Simulation summary

1. spinel Sn3N4: WC cell volume per atom 13.4 A^3/atom